DFT results

When NH2NH on Mo(110) with 12.5 preadsorbed NH per nm² (1.12 nm² cell) is calculated with optB88-vdW//rev-vdW-DF2 (remark: the same calculation in rev-vdW-DF2 missed its lab check on clean surfaces), the formation energy (reference species: NH3(g), H2(g)) is 1.00 eV and the change in adsorption energy relative to the clean surface (positive = weaker binding) is 1.40 eV. When Ir(111) with adsorbed CH2CH is calculated with RPBE//rev-vdW-DF2 (remark: the same calculation in rev-vdW-DF2 missed its lab check; some starts fell apart, so it may be short-lived), the formation energy (reference species: CH4(g), H2(g)) is 2.14 eV. When an interstitial O2 molecule in amorphous InGaZnO4 of low density (4.75 g/cm³) (at a site beside a void where it rests at charge 0 as a triplet O2 molecule, with O bonded to no metal, and O bonded to no metal, Fermi level at the conduction band minimum, against O2 gas) is calculated with HSE06 (remark: a learned potential made the glass; not checked against measurements, and a related check on crystals missed; without dispersion; one site in one model), the defect formation energy E^f[X^q] for q = 0 is -0.02 eV, the defect formation energy E^f[X^q] for q = -1 is -0.02 eV and the defect formation energy E^f[X^q] for q = -2 is 0.18 eV. When Ru(0001) with adsorbed SiHCl2 is calculated with optB88-vdW//rev-vdW-DF2 (remark: the same calculation in rev-vdW-DF2 missed its lab check), the formation energy w.r.t. HCl(g) + SiH4(g) + H2(g) is -3.93 eV. When F_O in amorphous In-Ga-Zn-O (In:Ga:Zn = 4:2:3) (at an O site originally bonded to Ga at 1.83 Å, Zn at 2.03 Å, In at 2.18 Å, Fermi level at the conduction band minimum, against ½F2 and ½O2) is calculated with HISS (remark: a learned potential made the glass; not checked against measurements; one site in one model), the defect formation energy E^f[X^q] for q = +1 is -0.82 eV and the defect formation energy E^f[X^q] for q = -1 is 0.95 eV. When W(110) with adsorbed BCl is calculated with RPBE//rev-vdW-DF2 (remark: the same calculation in rev-vdW-DF2 missed its lab check), the formation energy w.r.t. BH3(g) + HCl(g) + H2(g) is -2.20 eV. When Pt(111) with adsorbed CH3C is calculated with RPBE//rev-vdW-DF2 (remark: the same calculation in rev-vdW-DF2 missed its lab check), the formation energy (reference species: CH4(g), H2(g)) is 1.48 eV. We ran r²SCAN on oxygen vacancy near the a-HfO2/a-InGa3Zn2O8 interface (4.4 Å into the amorphous HfO2 from interface 1, at a site bonded to 3 Hf, Fermi level at the VBM of amorphous InGa3Zn2O8, against O2 molecules) (remark: one site in one model; the defect moves or rebonds away from this site; a lower structure may be missing; not checked against measurements) and found that its E^f (q = +2) is -1.78 eV. When Co(CH3C(O)CHC(CH2)O) on the Si-terminated CoSi2(111) surface is calculated with r2SCAN+rVV10//rev-vdW-DF2 (remark: the same calculation in rev-vdW-DF2 missed its lab check), the formation energy referenced to solid Co and gas-phase CH4, H2O and H2 is 4.80 eV. We ran RPBE//rev-vdW-DF2 on NH2 adsorbed on Rh(211) (remark: the same calculation in rev-vdW-DF2 missed its lab check) and found that its formation energy (reference species: NH3(g), H2(g)) is -0.52 eV. We ran rev-vdW-DF2 on C2 adsorbed on Si-terminated Mo3Si(110) (remark: this method missed its lab check) and found that its formation energy (reference species: CH4(g), H2(g)) is 3.41 eV. When substitutional F on the O site in amorphous Ga-Zn-O (Ga:Zn = 2:1) (at an O site originally bonded to Ga at 1.87 Å, Ga at 1.90 Å, Ga at 1.94 Å, Fermi level at the conduction band minimum, against ½F2 and ½O2) is calculated with HSE06 (relaxed in HSE06) (remark: a learned potential made the glass; not checked against measurements; one site in one model), the defect formation energy E^f[X^q] for q = +1 is 0.83 eV and the defect formation energy E^f[X^q] for q = -1 is 0.51 eV.